1. AlTi4Se8 in F-43m: DFT-HSE06 max abs(m) in Ti atomic spheres 0.68 μ_B
2. Li2CrCl4 in No. 12: DFT-HSE06 max abs(m) in Cr atomic spheres 3.45 μ_B
3. Co2Fe3Nb(PO4)6 in No. 146: DFT-HSE06 max abs(m) in Fe atomic spheres 4.06 μ_B, max abs(m) in Co atomic spheres 2.69 μ_B
4. PdGe12Si16P3 in No. 1: DFT-HSE06 max abs(m) in Pd atomic spheres 0.13 μ_B
5. Ag6(PF6)F6 in No. 148: DFT-HSE06 max abs(m) in Ag atomic spheres 0.11 μ_B
6. Rb2BaAcF8 in I-4m2: DFT-HSE06 max abs(m) in F atomic spheres 0.13 μ_B
7. NH4FeCl3 in No. 1: DFT-HSE06 max abs(m) in Fe atomic spheres 3.61 μ_B
8. Tl4VBr7 in No. 12: DFT-HSE06 max abs(m) in V atomic spheres 1.85 μ_B